{"formula": "Ag2HgSiS4", "sg": "Pmn21", "case": "Cu substituting for Hg, 1 in 4", "xc": "LDA", "remark": "doubtful: it includes the strain energy of another functional's geometry", "energy of substitution [eV]": 0.11}
{"formula": "hexagonal Ga₂S₃", "case": "point defect Bi_S (site 3 of 3), 1 out of 18", "xc": "LDA", "remark": "doubtful: it includes the strain energy of another functional's geometry", "energy of substitution [eV]": 2.22}
{"formula": "Mn₆CN₂", "sg": "P3̄1m, trigonal", "case": "point defect P_N, 1 out of 6", "xc": "HSE06", "remark": "doubtful: it includes the strain energy of another functional's geometry", "energy of substitution [eV]": 0.37}
{"formula": "CaIrO₃", "sg": "P6₃22, hexagonal", "case": "point defect Cr_Ir, 1 out of 6", "xc": "r2SCAN", "energy of substitution [eV]": -4.41}
{"formula": "GaAl7As8", "sg": "Amm2", "case": "Si substituting for Al (site 4 of 4), 1 in 21", "xc": "r2SCAN", "remark": "doubtful", "energy of substitution [eV]": 2.16}
{"formula": "Ni", "case": "point defect Be_Ni, 1 out of 27", "xc": "OFR2", "remark": "doubtful: it includes the strain energy of another functional's geometry", "energy of substitution [eV]": -0.68}
{"formula": "Cs₂AgBiBr₆", "sg": "I4/mmm, tetragonal", "case": "point defect Te_Br, 1 out of 18", "xc": "PBEsol", "energy of substitution [eV]": 2.43}
{"formula": "Rh2PtAl", "sg": "I-4m2", "case": "In substituting for Al, 1 in 8", "xc": "HSE06", "energy of substitution [eV]": 1.30}
{"formula": "HfNi4Al3", "sg": "R-3m", "case": "Cd substituting for Al (8-fold site), 1 in 12", "xc": "HSE06", "remark": "doubtful: it includes the strain energy of another functional's geometry", "energy of substitution [eV]": 1.40}
{"formula": "chalcopyrite CuAlTe₂", "case": "point defect Sn_Te, 1 out of 16", "xc": "PET-MAD-S 1.6 (machine-learned potential)", "energy of substitution [eV]": 2.28}
{"formula": "ordered HfS₁.₅Te₀.₅", "case": "point defect Sb_Te in a sheet, 1 out of 6", "xc": "HSE06", "remark": "doubtful: it includes the strain energy of another functional's geometry", "energy of substitution [eV]": 1.82}
{"formula": "monoclinic CaGe₂O₅", "case": "point defect Ta_Ge (6-fold site), 1 out of 8", "xc": "PBEsol", "energy of substitution [eV]": -2.59}
{"formula": "Rh2Ni2AsP", "sg": "P4mm", "case": "Ir substituting for Rh (next to 1 P), 1 in 8", "xc": "HSE06", "energy of substitution [eV]": 0.94}
{"formula": "Nb3Mn8In", "sg": "P3m1", "case": "Ta substituting for Nb (next to 1 In, 12 Mn and 3 Nb), 1 in 9", "xc": "r2SCAN", "remark": "doubtful: it includes the strain energy of another functional's geometry", "energy of substitution [eV]": -0.20}
{"formula": "NbMo2ReTe8", "sg": "Pmm2", "case": "Se substituting for Te (site 4 of 4), 1 in 32", "xc": "PET-OMAD-S (machine-learned potential)", "remark": "doubtful: it includes the strain energy of another functional's geometry", "energy of substitution [eV]": -0.62}
{"formula": "SrMgPd2Ga", "sg": "I-4m2", "case": "Al substituting for Ga, 1 in 5", "xc": "r2SCAN", "energy of substitution [eV]": -0.07}
{"formula": "Ca₂SnO₄", "sg": "Pbam, orthorhombic", "case": "point defect As_Sn, 1 out of 4", "xc": "PET-OMat-S (machine-learned potential)", "energy of substitution [eV]": 2.38}
{"formula": "ordered PtSe₁.₅Te₀.₅", "sg": "P2/m, monoclinic", "case": "point defect Bi_Te, 1 out of 4", "xc": "rVV10", "energy of substitution [eV]": 0.19}
{"formula": "Cs2NaNbOF5", "sg": "I4mm", "case": "Ta substituting for Nb, 1 in 4", "xc": "r2SCAN", "remark": "doubtful: two programs disagree under PBEsol", "energy of substitution [eV]": 0.05}
{"formula": "Hf₂CoAl₈", "sg": "P4/mmm, tetragonal", "case": "point defect Ti_Hf, 1 out of 8", "xc": "BEEF-vdW", "remark": "doubtful: it includes the strain energy of another functional's geometry", "energy of substitution [eV]": 0.06}
{"formula": "CaAg₂Se₂", "sg": "P3̄m1, trigonal", "case": "point defect Zn_Ag, 1 out of 12", "xc": "r²SCAN-L", "remark": "doubtful: it includes the strain energy of another functional's geometry", "energy of substitution [eV]": 0.72}
{"formula": "Cr", "sg": "Pm3̄n, cubic", "case": "point defect Na_Cr (12-fold site), 1 out of 32", "xc": "PET-MAD-S 1.6 (machine-learned potential)", "energy of substitution [eV]": 4.33}
{"formula": "Ca₂Rh₃Zn", "sg": "R3̄m, rhombohedral", "case": "point defect Li_Zn, 1 out of 4", "xc": "PBEsol", "energy of substitution [eV]": 0.91}
{"formula": "SrCa2As2", "sg": "P-3m1", "case": "Bi substituting for Ca, 1 in 12", "xc": "PBEsol", "energy of substitution [eV]": 2.28}